Calculated properties

ωB97X-D3(BJ) run on gas-phase oxidative addition CuCp + Si2H6 → Cu(SiH3)2Cp finished: q(Cu) (Hirshfeld, reactant 1) = 0.42 e, length of the Si-Si bond of the second reactant that undergoes reaction = 2.33 Å, Mayer bond order (MBO) of the second reactant's reacting Si–Si bond = 0.95, Hirshfeld stockholder charge on the Si atom where the second reactant reacts = 0.2 e
DFT-r2SCAN run on CoSi2 [Fm-3m], Ru on Co's site, rich limits set by the pure elements or spontaneous vacancies, ignoring other compounds (remark: not checked against measurements) finished: dissolution energy of Ru from bulk Ru (Co-rich) = 0.68 eV, dissolution energy of Ru from bulk Ru (Si-rich) = -0.55 eV
r²SCAN+rVV10 run on a single Mo adatom on W(110) with Ni in a quarter of its top layer (remark: the added element's arrangement is assumed) finished: ΔE for adatom–surface atom exchange = -1.002 eV
DFT (LDA) run on wurtzite GaN with Y on 33.3% of the cation sites, (0001) film at +3% biaxial strain, one quasi-random Ga32Y16N48 cell, uniform polarization reversal through the layered hexagonal structure (remark: not checked against measurements) finished: transition-state energy for polarization switching, relative to the initial polar state = 207.2 meV per formula unit, energy of the switched state relative to the initial state, with the dopant sites unchanged = -0.3 meV per formula unit
r²SCAN on HSE06 geometries run on β-Si3N4 [P63/m], Y on Si's site, charge -2, spin 1/2, about Cs symmetry, nucleus: Si with 4 N at 1.65 to 1.81 Å, 2.9 Å from the atom with the most spin, mean of 2 alike (remark: this charge is never the stable one; the isotropic part lacks core polarization) finished: ²⁹Si a_iso = -13.5 MHz, anisotropic HF interaction constant b for ²⁹Si (defined by A∥ = a + 2b) = -12.3 MHz
CCSD(T)//ωB97X-D3(BJ) run on abstraction GeCl4(g) + CH3(g) → GeCl3(g) + CH3Cl(g) (remark: the same calculation in ωB97M-V missed its lab check on activation energies; its basis overbinds saddles with such heavy atoms, so the barrier is probably too low) finished: activation enthalpy at 298 K relative to the separated reactants on the doublet surface = 79.8 kJ/mol
DFT-r2SCAN run on Al substituting for Sc at the coincidence interface of Al3Sc(111) with N-terminated WC-type TaN(0001), one antisite atom per 0.87 nm², matched at 1:4 surface cells, rotated by 0°, TaN strained by -1.6% and -1.6% (remark: this method missed its lab check; an idealized interface, with no sites tried inside the TaN; the conductor would break within itself first; the fracture surfaces are metastable) finished: antisite-induced change in W_sep per atom, Rice–Wang thermodynamic model, antisite on the Al3Sc fracture surface (negative if embrittling) = 0.17 eV, change in the work of separation per unit area for an antisite atom on the Al3Sc fracture surface = 0.03 J/m²
ωB97M-V/C-PCM//B3LYP-D4 run on the aqueous cleavage of the Si-O bond of Si(OSiH3)(OH)2-OSiH3 (a cluster model of SiO2) by NH3, 3 further explicit waters, etchant at 1 mol/L, associative path (remark: this method missed its lab check) finished: ΔG(INT3, adduct) vs. separated reactants at 25 °C = 103.2 kJ/mol, Gibbs free energy of the fourth transition state (Si-O bond cleavage) relative to the separated reactants at 25 °C = 114.2 kJ/mol, relative Gibbs energy of the post-reaction complex (25 °C, separated reactants as zero) = 62.0 kJ/mol
ωB97M-V//r²SCAN+rVV10 run on amorphous HfO2 with 6.7 OH/nm², reaction O-H* + Ru(tmm)(CO)3 → O-Ru(CO)3(tmm·H)* (Ru(tmm)(CO)3 = tricarbonyl(trimethylenemethane)ruthenium) at a full inhibitor layer of bis(dimethylamino)dimethylsilane (bound by SiMe2(NMe2)2 + H* → SiC4H12N* + C2H7N; 1.7 per nm²), 1.19 nm² periodic slab model (remark: not checked against measurements; one patch of a glass that a learned potential made) finished: E_TS relative to the separated reactants = 1.67 eV, activation barrier from the adsorbed state = 2.31 eV, inhibitor-induced shift in transition-state energy (inhibited minus uninhibited surface, each at its best site) = 1.12 eV, reaction energy to the adsorbed products, relative to the separated reactants = 0.96 eV
DFT-PBEsol run on Li/Si co-substituted wurtzite AlN with cation-site fractions of 4.17% Li and 8.33% Si, 0 GPa, Al42Si4Li2N48 quasirandom supercell, single configuration, one polar domain (remark: the same calculation in r2SCAN+rVV10 missed its lab check) finished: piezo coefficient d33 = 6.1 pm/V, piezo coefficient d31 = -2.5 pm/V, piezo coefficient d15 = -3.0 pm/V, d33,f (clamped film, along c) = 4.56 pm/V
LAK on r²SCAN geometries run on amorphous indium gallium zinc oxide with an atomic ratio of In:Ga:Zn = 2:1:2, O atom (bonded to 1 In and 2 Zn at 1.82 to 2.09 Å), quenched structure 2, no defects (remark: such values missed their lab check; a learned potential made the glass) finished: ¹⁷O quadrupolar coupling constant C_Q = 4.79 MHz
LAK on r²SCAN geometries run on Ga2O3 with an amorphous structure, Ga atom (bonded to 6 O; 3.28 Å from the defect) at an O vacancy holding two H (charge 0; as two H on metals; the missing O was bonded to 3 Ga; nearest metals Ga at 1.8 Å, Ga at 1.8 Å, Ga at 2.5 Å, Ga at 3.1 Å and Ga at 3.5 Å) (remark: such values missed their lab check; a learned potential made the glass) finished: ⁷¹Ga C_Q = 9.3 MHz
PBEsol (partly with r²SCAN force constants) + T-matrix and Boltzmann transport run on alpha-aluminium oxide [R-3c], Cu incorporated on the Al sublattice, neutral defect with 2 unpaired electrons, directionally averaged (remark: the same calculation in r2SCAN missed its lab check; leaves out scattering by the defect's spin or reorientation) finished: κ_lat(300 K) at a defect concentration of 1×10¹⁷ cm⁻³ = 36.5 W/(m·K), phonon heat conductivity for 1 × 10¹⁸ defects per cubic centimetre at 300 K = 36.4 W/(m·K), κ_ph (T = 300 K, n_def = 1 × 10¹⁹ cm⁻³) = 35.9 W/(m·K), κ_latt(300 K) at a defect concentration of 1×10²⁰ cm⁻³ = 31.9 W/(m·K), phononic thermal conductivity at 300 K with 1 × 10²¹ defects per cubic centimetre = 20.5 W/(m·K)
transition-state theory on PBEsol run on single Rh adatom at an Ge-substituted A-type step of Rh(111), with every second edge atom replaced by Ge (remark: the same calculation in r2SCAN+rVV10 missed its lab check on barriers; the adatom is metastable, as it's lower once it enters or rearranges the surface; the added element's arrangement is assumed) finished: per-path rate constant for interlayer hopping down the step at 25 °C = 0.33 s⁻¹, per-path rate constant for interlayer hopping down the step at 100 °C = 140 s⁻¹, per-path rate constant for interlayer hopping down the step at 250 °C = 130000 s⁻¹, per-path rate constant for interlayer hopping down the step at 400 °C = 5.7e+06 s⁻¹
DFT-r2SCAN run on Ru at the Rh(111)/β-Si3N4(0001) coincidence interface, Γ = 1/1.56 atoms/nm², 25:3 interface supercell, twisted by 30°, Si3N4 lattice strained 2% and 2% (remark: not checked against measurements; an idealized interface, with no sites tried inside the Si3N4; the host has moments that may be an artifact; includes a transfer of charge that parted faces wouldn't have) finished: ΔE_seg (free surface) for a solute moving from a bulk Rh substitutional site onto the Si3N4 fracture surface, negative if bound = 2.09 eV
RPBE on rescaled PBEsol geometries run on Cu [Fm-3m], adsorbed atomic S on the (111) surface, unreconstructed, with the B step (close-packed, with a triangular microfacet), on the vicinal (332) surface with terraces 11.7 Å wide, one S per 7.6 Å of step, with S at the step, bonded to 2 Cu of the step's edge, 1 Cu of the step's foot and 2 Cu of the terrace (remark: not checked against measurements) finished: relative energy ΔE with respect to the most favorable terrace site = -0.14 eV